formula; symmetry; case; functional; remark; result; experiment
CdAl4Sb4S; Cm; -; r²SCAN; -; enthalpy of formation -0.33 eV per atom; -
GeSi2As3; Cm; (021) surface; r²SCAN+D4; may be polar; surface energy γ 0.68 J/m2; -
hexagonal lanthanum sesquioxide; P-3m1; -; PBE0; -; electronic band gap at the PBE0 level 6.03 eV; band gap = 6.0 eV (approximate)
Sc2MoO6; P321; -; r²SCAN; -; enthalpy of formation -3.09 eV per atom; -
CuAlSiSe4; I-4; -; an optimally tuned hybrid (PBE-based, with a spin-orbit correction); -; calculated optimally tuned hybrid-functional separation between the lowest direct gap and the fundamental gap 0.00 eV; -
stannite-type copper magnesium tin sulfide; -; -; HSE; -; minimum site-exchange energy of two unlike atoms 0.30 eV; -
Ti3TaAl2C2; P3m1; -; r²SCAN+rVV10; -; bulk modulus B0 165 GPa; -
CaPd4Ge2 (211) surface; P42/mnm; -; r²SCAN; -; work function 4.18 eV; -